{"formula": "Li2FeSe3", "sg": "Cm", "xc": "PBEsol", "remark": "doubtful", "largest spin moment on one atom [μB]": 2.419}
{"formula": "TiO2(B)", "sg": "C2/m", "case": "+1.5% biaxial strain in the (001) plane", "xc": "GFN1-xTB (tight binding)", "energy relative to the unstrained cell [meV/atom]": 4.197, "mean in-plane stress, positive in tension [GPa]": 4.105}
{"formula": "AlFeMnAs", "sg": "P21, No. 4", "xc": "WC", "remark": "doubtful: it includes the strain energy of another functional's geometry", "formation energy [eV/atom]": -0.20}
{"formula": "NbLiO3", "sg": "C2/m, No. 12", "case": "-2.25% biaxial strain in the (010) plane", "lab value": "unstrained NbLiO3 (R3c): density 4.64 g/cm³ (298 K)", "xc": "PBE", "lattice constant a [Å]": 4.976, "lattice constant b [Å]": 9.845, "lattice constant c [Å]": 5.038, "density [g/cm³]": 4.035, "mean distance to the nearest neighbour [Å]": 1.960, "shortest distance from O to its first shell of neighbours [Å]": 1.937}
{"formula": "FeYAsS", "sg": "P4/nmm", "case": "spins alternating (110) planes", "xc": "WC", "net magnetic moment [μB/atom]": 0.00}
{"formula": "K2TeBrF6", "sg": "Fm-3m, No. 225", "xc": "r2SCAN", "formation energy [eV/atom]": -2.13}
{"formula": "SnS2", "sg": "I-42d, No. 122", "xc": "SevenNet-l3i5+D3(BJ) (machine-learned potential)", "volume [Å³/atom]": 26.9}
{"formula": "B4AsSb3", "sg": "Amm2, No. 38", "xc": "PET-OMAD-S (machine-learned potential)", "volume [Å³/atom]": 16.7}
{"formula": "B2 RuZr", "sg": "Pm-3m", "xc": "LAK", "density of states within about 0.2 eV of the Fermi level [states/eV per atom]": 0.226, "mean Fermi velocity [10⁵ m/s]": 6.815}
{"formula": "Ti2SnO6", "sg": "C222, No. 21", "xc": "rigid-ion Morse (force field)", "remark": "without LO-TO splitting", "highest zone-center phonon frequency [cm-1]": 947}
{"formula": "AgLi2HF2", "sg": "P-3m1, No. 164", "xc": "PBE+D3(BJ)", "remark": "doubtful", "density of states within about 0.2 eV of the Fermi level [states/eV per atom]": 0.059}
{"formula": "Nb3TaS8", "sg": "P2/m, No. 10", "xc": "PBE", "density of states within about 0.4 eV of the Fermi level [states/eV per atom]": 0.476}